## layered hexagonal (held flat) AlN with Mg on 12.5% of the cation sites and Hf on 12.5% of the cation sites, with the dopants filling adjacent basal planes in turn, stress-free, Al36Mg6Hf6N48 cell
r²SCAN+rVV10 results
remark: not checked against measurements
energy referenced to the wurtzite polymorph: 158.1 meV per formula unit

## rock salt Al0.67Sc0.33N with Mg on 4.17% of the cation sites and Hf on 4.17% of the cation sites, stress-free, one quasi-random Al28Sc16Hf2Mg2N48 cell
r²SCAN+rVV10 results
remark: this method missed its lab check
energy referenced to the wurtzite polymorph: 63.7 meV per formula unit